DFT results

At the GW (G0W0 from PBE) level, AgF2H [R-3m] shows a calculated energy band gap of 4.55 eV.

At the GFN1-xTB (tight binding) level, RuRh₈ [I4/mmm] (+2% biaxial strain in the (001) plane, other dimensions held) shows an E_strained − E_unstrained of 15.30 meV per atom and a mean in-plane stress σ∥ (positive = tensile) of 7.518 GPa.

According to r²SCAN, Mn₂Fe₂PdPt₅Ni₆ [Fmm2] has an average volume per atom of 13.1 Å^3/atom.

At the TPSS level, Ni₃AuIn₂ [P6/mmm] shows a near-Fermi-level density of states (DOS, window half-width ≈ 0.2 eV) of 0.799 states/eV per atom.

According to GGA-PBEsol, La₂NBi [P4/nmm] has a near-Fermi-level density of states (DOS, window half-width ≈ 0.2 eV) of 0.142 states/eV per atom.

According to GGA-PBEsol, Tl₂LiCrH₆ [P3̄m1] has a Voigt–Reuss–Hill shear modulus of 5.23 GPa, a VRH-averaged elastic modulus E of 14.43 GPa, an elastic constant C11 of 32.51 GPa, an elastic constant C12 of 12.86 GPa, an elastic constant C13 of 6.72 GPa and an elastic constant C33 of 66.99 GPa.

At the HSE level, FeBi₂F₈ [C2/m] (+1.5% biaxial strain in the (001) plane) shows a unit-cell edge length a of 10.14 Å, a b lattice parameter of 7.450 Å, a c of 4.717 Å, a density ρ of 6.235 g/cm^3, an average distance from each atom to its closest neighbor of 2.112 Å and a shortest Bi nearest-neighbour distance of 2.139 Å.

At the HSE level, cesium hexafluorotantalate [R3̄m] (on the lattice of RbTaF6) shows a calculated smallest valence-to-conduction band gap at the same k-point of 8.585 eV and a median optical transition energy of 14.92 eV.

At the MACE-MPA-0 (machine-learned potential) level, GeSi₇ [Cm] (-1.6% biaxial strain in the (010) plane) shows an average volume per atom of 20.3 Å^3/atom.

At the SevenNet-0+D3(BJ) (machine-learned potential) level, ZrSb₂O₆F₂ [P3̄m1] shows a formation energy per atom of -1.94 eV per atom.

According to r²SCAN, Sc₂Ni₉Ga [P4/mmm] (-2.4% biaxial strain in the (001) plane) (remark: doubtful) has an average volume per atom of 11.7 Å^3/atom.

According to r²SCAN, chalcopyrite silver gallium sulfide [I4̄2d] (+1% uniaxial strain along [100]) has an E_strained − E_unstrained of 0.253 meV per atom and a σ (uniaxial, tension positive) of 0.392 GPa.